Simulation summary

BiI3 (P-31m), sheet, 2 layers / PBE+D3(BJ) / mean distance to the closest neighbouring atom: 3.096 angstrom / height difference Δz between the highest and lowest atoms: 10.60 angstrom / average layer spacing d$_{avg}$: 6.962 angstrom
IrPd2NiGe2 (P-4m2), (001) surface, 12.9 Å film / PBE / mean distance to the closest neighbouring atom: 2.497 angstrom / height difference between the highest and lowest nuclei in the film: 10.71 angstrom / shortest interatomic distance d$_{min}$: 2.447 angstrom
TiTaSiGe (Pmmn, No. 59), (1 0 0) face, 5.4 Å thin film / PBE / mean distance to the closest neighbouring atom: 2.560 angstrom / height difference between the highest and lowest nuclei in the film: 4.040 angstrom / shortest interatomic distance d$_{min}$: 2.410 angstrom
Fe$_3$Co$_3$NiPd$_2$ (P31m, No. 157), (10-10) face, 3.8 Å thin film / PBEsol / mean distance to the closest neighbouring atom: 2.384 angstrom / height difference between the highest and lowest nuclei in the film: 2.654 angstrom / shortest interatomic distance d$_{min}$: 2.169 angstrom
TiVCo$_2$Si$_2$ (P2$_1$/m, No. 11), (0 1 0) face, 5.5 Å thin film / PBE / mean distance to the closest neighbouring atom: 2.332 angstrom / height difference between the highest and lowest nuclei in the film: 3.990 angstrom / shortest interatomic distance d$_{min}$: 2.208 angstrom
ordered ZnSe$_{0.5}$Te$_{0.5}$ (P3m1, No. 156), (11-20) face, 6.3 Å thin film / PBE / mean distance to the closest neighbouring atom: 2.481 angstrom / height difference between the highest and lowest nuclei in the film: 4.726 angstrom / shortest interatomic distance d$_{min}$: 2.405 angstrom
FeTi$_2$S$_4$ (C2/m, No. 12), (0 0 1) face, 15.2 Å thin film / PBEsol (remark: doubtful) / mean distance to the closest neighbouring atom: 2.275 angstrom / height difference between the highest and lowest nuclei in the film: 14.58 angstrom / shortest interatomic distance d$_{min}$: 2.212 angstrom
bct In, (1 0 0) face, 10.1 Å thin film / r2SCAN / mean distance to the closest neighbouring atom: 3.208 angstrom / height difference between the highest and lowest nuclei in the film: 7.920 angstrom / shortest interatomic distance d$_{min}$: 3.208 angstrom
W3Au (Fm-3m) / r2SCAN / mean distance to the closest neighbouring atom: 2.770 angstrom / lattice constant a: 6.396 angstrom / mean interatomic distance between gold and its 8 nearest neighbouring atoms: 2.770 angstrom / mean interatomic distance between tungsten and its 8 nearest neighbouring atoms: 2.770 angstrom
D022 NbPd3 (I4/mmm), (100) surface, 5.9 Å film / PBE / mean distance to the closest neighbouring atom: 2.712 angstrom / height difference between the highest and lowest nuclei in the film: 3.969 angstrom / shortest interatomic distance d$_{min}$: 2.674 angstrom
HfSnS4, (110) film, about 8 Å thick ({100} on the underlying cubic axes), with Se for the outermost S / PBEsol / mean distance to the closest neighbouring atom: 2.453 angstrom / height difference Δz between the highest and lowest atoms: 6.148 angstrom / substituent–host nearest-neighbor distance in the film: 2.513 angstrom
ordered CoGe$_{0.5}$Si$_{0.5}$ (P2$_1$, No. 4), (1 0 0) face, 4.5 Å thin film / PBE / mean distance to the closest neighbouring atom: 2.346 angstrom / height difference between the highest and lowest nuclei in the film: 3.140 angstrom / shortest interatomic distance d$_{min}$: 2.298 angstrom